| compound | case | theory | remark | lower bound on the transition state's imaginary frequency [cm-1] |
|---|---|---|---|---|
| OH-terminated amorphous SiO<sub>2</sub> (4.1 OH nm⁻²) | etch step (*O)SiF3 + CF4(g) → *OCF3 + SiF4(g) (CF4 breaking the last Si-O back bond; once the site has reacted with 2 HF), at the Si that starts bonded to F at 1.56, F at 1.57, F at 1.57 and O at 1.60 Å, whose 1.60 Å bond breaks, 1.45 nm² cell | r2SCAN+rVV10 | one patch of a glass that a learned potential made; one site of one small amorphous model; the surface is metastable, as it has a lower form; so low a frequency is only rough | 146 |
| clean Si(111)-2×2 with adatoms | reaction SiHCl3(g) → SiCl3* + H* (dissociative adsorption; SiCl3 goes to the Si rest atom and H to the Si adatom) at an adatom and the nearest rest atom (bare Si and bare Si), 1.54 nm² cell | r2SCAN+rVV10 | so low a frequency is only rough | 59 |